Calculated properties

r²SCAN gives Ta8Nb3 (space group C2/m) (at 4.5 GPa) a longest Nb–neighbour distance in the first coordination sphere of 2.850 Å and a relative volume change of -2.178 %.